crystal & symmetry & system & method & remark & result \\
\hline
3C-SiC & - & substitutional vanadium on the silicon site, net spin 1 μB at charge 0 and 2 μB at charge -1 & r2SCAN + one-dimensional multiphonon theory with HSE06 coupling & one charge would lose its carrier to a band; other routes probably dominate; depends on where the coupling is taken; such values missed their lab check badly, and real capture can be far faster & electron capture cross-section σn at 300 K via direct multiphonon emission, defect charge q = 0 before capture 1.8e-23 cm² \\
wurtzite GaN & P63mc & Sc on Ga's site next to interstitial N, net spin 1 μB at charge +2 and 2 μB at charge +1 & r2SCAN + one-dimensional multiphonon theory with HSE06 coupling & the carrier changes its orbital on the way; one charge would lose its carrier to a band; such values missed their lab check badly, and real capture can be far faster & direct multiphonon-emission cross section for valence-band hole capture at 300 K, q = +1 8.4e-21 cm² \\
ordered Hf0.5Zr0.5O2 & Pc, monoclinic & Ag(Hf), net spin 0 μB at charge -1 and 1 μB at charge -2 & DD-r2SCAN + one-dimensional multiphonon theory with HSE06 coupling & the host also self-traps holes; other routes probably dominate; depends on where the coupling is taken; such values missed their lab check badly, and real capture can be far faster & direct multiphonon-emission cross section for valence-band hole capture at 300 K, q = -2 3.3e-18 cm² \\
rutile (TiO2) & - & Pd(Ti), net spin 2 μB at charge +2 and 1 μB at charge +1 & DD-r2SCAN + one-dimensional multiphonon theory with HSE06 coupling & the same atoms are lower as another defect; depends on the cell's size; the host also self-traps holes; from an extrapolated curve; such values missed their lab check badly, and real capture can be far faster & direct multiphonon-emission cross section for valence-band hole capture at 300 K, q = +1 1.2e-15 cm² \\